{"compound": "uncovered (110) face of tungsten", "system": "Cl atom (bonded to Si) of intact adsorbed Si(nPr)Cl3, coverage 0.88 per nm²", "method": "r²SCAN on r²SCAN+rVV10 geometries", "remark": "at best metastable, as a reacted form is lower", "ground-state Bader charge of Cl [e]": -0.74}
{"compound": "Si0.5Ge0.5(100)-(2×1), with one H on each dimer atom", "system": "Cl atom (in AlCl2; bonded to Al; one of 2 alike) of the adsorbed product of the step Si-H* + AlCl3 → Si-AlCl2* + HCl, coverage 0.82 per nm²", "method": "r²SCAN on r²SCAN+rVV10 geometries", "remark": "one random arrangement of the alloy; the product may have lower forms", "ground-state Bader charge of Cl [e]": -0.80, "Q_Bader of Cl (final state, incl. core-hole charge) [e]": 0.01, "extra electrons in the adsorbate's Bader volumes with the core hole relative to the ground state (overestimate of charge transfer)": 0.37}
{"compound": "Ni2Al3", "space_group": "P-3m1, no. 164", "system": "Cl interstitial migration, at the highest saddle for diffusion within the (001) plane, Cl next to 1 Ni and 4 Al", "method": "r2SCAN meta-GGA", "Bader charge on Cl [e]": -1.20, "chlorine atomic volume V from Bader partitioning [Å³]": 17.4}
{"compound": "bare Ni(111)", "system": "Cl atom (in ClMoO2; bonded to Mo) of the adsorbed product of the step MoO2Cl2 → MoO2Cl* + Cl*, coverage 1.20 per nm²", "method": "r²SCAN on r²SCAN+rVV10 geometries", "remark": "the product may have lower forms", "ground-state Bader charge of Cl [e]": -0.52, "Q_Bader of Cl (final state, incl. core-hole charge) [e]": 0.03, "extra electrons in the adsorbate's Bader volumes with the core hole relative to the ground state (overestimate of charge transfer)": 0.77}
{"compound": "clean monoclinic ZrO2(-111) surface", "system": "Cl atom (in CH3Cl2Si; bonded to Si, and to Zr of the surface; one of 2 alike) of reacted SiMeCl3 (split into CH3Cl2Si (on O and Zr) and Cl (on Zr)), coverage 0.75 per nm²", "method": "r²SCAN on r²SCAN+rVV10 geometries", "remark": "other products may be lower", "ground-state Bader charge of Cl [e]": -0.75, "Q_Bader of Cl (final state, incl. core-hole charge) [e]": 0.00, "extra electrons in the adsorbate's Bader volumes with the core hole relative to the ground state (overestimate of charge transfer)": 0.17}
{"compound": "Ta2C", "space_group": "P-3m1, no. 164", "system": "Cl_i defect, most stable site, Cl takes a site of C and pushes that atom out, Cl next to 6 Ta, host C displaced off the lattice sites", "method": "r2SCAN meta-GGA", "Bader charge on Cl [e]": -1.15, "chlorine atomic volume V from Bader partitioning [Å³]": 14.3}
{"compound": "α-Al2O3", "space_group": "R-3c, no. 167", "system": "C_Al-Cl_O pair, charge 0, atom: Cl with 1 C at 2.01 Å and 3 Al at 2.18 to 2.37 Å, part of the defect", "method": "r2SCAN meta-GGA", "ground-state Bader charge of Cl [e]": -0.69}
{"compound": "bare TiN(100)", "system": "Cl atom (in AlCl2; bonded to Al, and to Ti of the surface; one of 2 alike) of the adsorbed product of the step AlCl3 → AlCl2* + Cl*, coverage 0.86 per nm²", "method": "r²SCAN on r²SCAN+rVV10 geometries", "remark": "the product may have lower forms", "ground-state Bader charge of Cl [e]": -0.81, "Q_Bader of Cl (final state, incl. core-hole charge) [e]": -0.10, "extra electrons in the adsorbate's Bader volumes with the core hole relative to the ground state (overestimate of charge transfer)": 0.61, "spread of initial-state Cl 2p3/2 binding-energy shifts over like sites (maximum minus minimum) [eV]": 0.06}
{"compound": "MoSi2", "space_group": "I4/mmm", "system": "Cl trapped at a vacancy of Si, Cl next to 5 Mo and 9 Si", "method": "r2SCAN meta-GGA", "Bader charge on Cl [e]": -0.68, "chlorine atomic volume V from Bader partitioning [Å³]": 14.5}
{"compound": "p(2×1)-O/Mo(110) (0.5 ML, threefold hollow)", "system": "Cl atom (bonded to Mo, and to 2 Mo of the surface) of intact adsorbed MoOCl4, coverage 0.89 per nm²", "method": "r²SCAN on r²SCAN+rVV10 geometries", "remark": "partly dissociated, with a bond stretched by over 18%; at best metastable, as a reacted form is lower", "ground-state Bader charge of Cl [e]": -0.56, "Q_Bader of Cl (final state, incl. core-hole charge) [e]": -0.04, "extra electrons in the adsorbate's Bader volumes with the core hole relative to the ground state (overestimate of charge transfer)": 0.59}